First-principles data

compound	system	theory	remark	total electron-impact ionization cross section at 70 eV [Å²]	total electron-impact ionization cross section at 100 eV [Å²]	total electron-impact ionization cross section at 200 eV [Å²]	total electron-impact ionization cross section at 500 eV [Å²]	total electron-impact ionization cross section at 1000 eV [Å²]
gaseous MnMe2	name: dimethylmanganese	binary-encounter-Bethe (BEB) theory on G0W0 levels//ωB97X-D3(BJ)	not checked against measurements	10.6	10.4	8.46	5.14	3.17
gaseous Al(OMe)2	name: dimethoxoaluminium	binary-encounter-Bethe (BEB) theory on G0W0 levels//ωB97X-D3(BJ)	not checked against measurements	12.7	12.4	9.99	5.93	3.61
gaseous WF	name: tungsten monofluoride	binary-encounter-Bethe (BEB) theory on G0W0 levels//ωB97X-D3(BJ)	not checked against measurements	7.77	7.54	6.09	3.67	2.25
gaseous AlHEt2	name: diethylhydridoaluminium	binary-encounter-Bethe (BEB) theory on G0W0 levels//ωB97X-D3(BJ)	not checked against measurements	16.2	15.4	11.8	6.73	4.03
gaseous PdMe2	name: dimethylpalladium	binary-encounter-Bethe (BEB) theory on G0W0 levels//ωB97X-D3(BJ)	not checked against measurements	14.2	13.9	11.1	6.64	4.05
gaseous GeH2	name: germylene	binary-encounter-Bethe (BEB) theory on G0W0 levels//ωB97X-D3(BJ)	not checked against measurements	4.99	4.48	3.18	1.71	0.998
gaseous AlCl2(iPr-amd)	name: dichloro(N,N'-diisopropylacetamidinato)aluminium	binary-encounter-Bethe (BEB) theory on Hartree-Fock orbitals with an ωB97M-V threshold	not checked against measurements	31.5	30.8	24.4	14.3	8.64
gaseous ZnMe2(PMe3)	name: dimethyl(trimethylphosphine)zinc	binary-encounter-Bethe (BEB) theory on G0W0 levels//ωB97X-D3(BJ)	not checked against measurements	22.6	22.1	17.9	10.9	6.75
gaseous AlCl2(OPh)	name: dichloro(phenoxo)aluminium	binary-encounter-Bethe (BEB) theory on G0W0 levels//ωB97X-D3(BJ)	not checked against measurements	24.2	23.5	18.5	10.8	6.50
gaseous CoCl2(thf)	name: dichloro(tetrahydrofuran)cobalt	binary-encounter-Bethe (BEB) theory on Hartree-Fock orbitals with an ωB97M-V threshold	not checked against measurements	19.3	19.2	15.7	9.56	5.90
gaseous Mo(NtBu)2H2	name: bis(tert-butylimido)dihydridomolybdenum	binary-encounter-Bethe (BEB) theory on G0W0 levels//ωB97X-D3(BJ)	not checked against measurements	33.9	32.8	25.9	15.1	9.16
gaseous P(vinyl)3	name: trivinylphosphine	binary-encounter-Bethe (BEB) theory on G0W0 levels//ωB97X-D3(BJ)	not checked against measurements	19.7	18.8	14.5	8.34	5.01
gaseous GeMe(NMe2)	name: (dimethylamido)(methyl)germanium	binary-encounter-Bethe (BEB) theory on G0W0 levels//ωB97X-D3(BJ)	not checked against measurements	15.9	15.2	11.7	6.70	4.02
gaseous MoSCl2	name: dichlorosulfidomolybdenum	binary-encounter-Bethe (BEB) theory on G0W0 levels//ωB97X-D3(BJ)	not checked against measurements	15.6	14.9	11.5	6.57	3.94
gaseous Si2Me6	name: hexamethyldisilane	binary-encounter-Bethe (BEB) theory on G0W0 levels//ωB97X-D3(BJ)	not checked against measurements	27.0	25.7	19.7	11.2	6.70
gaseous RuS3	name: ruthenium trisulfide	binary-encounter-Bethe (BEB) theory on G0W0 levels//ωB97X-D3(BJ)	not checked against measurements	16.8	15.9	12.1	6.94	4.16